Computed values

4H-SiC (P63mc), Cl on C's site next to P on Si's site, in its lowest form at each charge by DFT-HSE06 (remark: not checked against measurements) => Fermi level above EV at which the stable charge state changes between +1 and 0, for a hydrostatic volume change of -1.5% 2.499 eV, Fermi level above EV at which the stable charge state changes between +1 and 0, for a hydrostatic volume change of +1.5% 2.459 eV, (+1/0) charge transition level above the VBM at -2% biaxial strain in the (001) plane 2.455 eV, defect level E(+1/0) − Ev in the most stable orientation, uniaxially stressed along [100] to -1% strain 2.407 eV, defect level E(+1/0) − Ev in the most stable orientation, uniaxially stressed along [100] to +1% strain 2.418 eV
θ-Al2O3 (C2/m), Hf on Al's site next to N on O's site, in its lowest form at each charge by DFT-HSE06 (remark: the supercell may bias an open shell's anisotropy; not checked against measurements) => Fermi level above EV at which the stable charge state changes between 0 and -1, for a hydrostatic volume change of -1.5% 6.194 eV, Fermi level above EV at which the stable charge state changes between 0 and -1, for a hydrostatic volume change of +1.5% 6.139 eV, (0/-1) charge transition level above the VBM at -2% biaxial strain in the (001) plane 6.288 eV, (0/-1) charge transition level above the VBM at +2% biaxial strain in the (001) plane 6.042 eV, defect level E(0/-1) − Ev, uniaxially stressed along [100] to -1% strain 6.190 eV, defect level E(0/-1) − Ev, uniaxially stressed along [100] to +1% strain 6.145 eV
bixbyite indium(III) oxide, Ga on the In site neighboring N on the O site, minimum-energy configuration at every charge state by DFT-HSE06 (remark: the supercell may bias an open shell's anisotropy; its two charges lie on unlike sites or axes; not checked against measurements) => Fermi level above EV at which the stable charge state changes between +1 and 0, for a hydrostatic volume change of -1.5% 1.923 eV, Fermi level above EV at which the stable charge state changes between +1 and 0, for a hydrostatic volume change of +1.5% 1.973 eV, charge transition level ε(+1/0) relative to the VBM at -2% biaxial strain in the (001) plane, most favorable defect orientation 2.028 eV, charge transition level ε(+1/0) relative to the VBM at +2% biaxial strain in the (001) plane, most favorable defect orientation 2.030 eV, defect level E(+1/0) − Ev in the most stable orientation, uniaxially stressed along [110] to -1% strain 2.005 eV, defect level E(+1/0) − Ev in the most stable orientation, uniaxially stressed along [110] to +1% strain 2.007 eV
gallium nitride, Si on the Ga site neighboring a N self-interstitial, minimum-energy configuration at every charge state by DFT-HSE06 (remark: the pair may not be bound; not checked against measurements) => Fermi level above EV at which the stable charge state changes between +2 and +1, for a hydrostatic volume change of -1.5% 0.992 eV, Fermi level above EV at which the stable charge state changes between +2 and +1, for a hydrostatic volume change of +1.5% 1.056 eV, (+2/+1) charge transition level above the VBM at -2% biaxial strain in the (001) plane 0.880 eV, (+2/+1) charge transition level above the VBM at +2% biaxial strain in the (001) plane 1.019 eV, defect level E(+2/+1) − Ev in the most stable orientation, uniaxially stressed along [100] to -1% strain 0.944 eV, defect level E(+2/+1) − Ev in the most stable orientation, uniaxially stressed along [100] to +1% strain 0.988 eV